First-principles data

crystal & space group & theory & remark & bulk over shear modulus & longitudinal sound speed [km/s] & transverse sound speed [km/s] & mean sound speed [km/s] & Debye temperature [K] & minimum lattice thermal conductivity [W/(m K)] \\
\hline
MnRuRh6 & P4/mmm & r²SCAN & metallic, and in good metals electrons carry most of the heat & 1.68 & 6.25 & 3.60 & 3.99 & 497 & 1.3 \\
Mo2Ni3Pt4 & C2/m & r²SCAN & metallic, and in good metals electrons carry most of the heat & 2.43 & 5.21 & 2.69 & 3.01 & 375 & 1.0 \\
GdVB4 & Pbam & r²SCAN & metallic, and in good metals electrons carry most of the heat & 1.06 & 8.30 & 5.37 & 5.89 & 809 & 2.3 \\
Ba5PtAs2O & Cmc21 & r2SCAN+rVV10 & - & 2.14 & 2.97 & 1.59 & 1.78 & 167 & 0.34 \\
Ba4Ag2Au & C2/m & r²SCAN & metallic, and in good metals electrons carry most of the heat & 1.94 & 2.35 & 1.30 & 1.45 & 124 & 0.23 \\
Y4Ir3Ag & P4/mmm & r²SCAN & metallic, and in good metals electrons carry most of the heat & 3.58 & 3.97 & 1.79 & 2.02 & 219 & 0.56 \\
Ti6SiAs2 & P-62m & r²SCAN & metallic, and in good metals electrons carry most of the heat & 1.74 & 6.94 & 3.96 & 4.40 & 521 & 1.3 \\
La3BeSbS7 & P63 & r²SCAN & - & 1.81 & 4.27 & 2.41 & 2.68 & 276 & 0.61 \\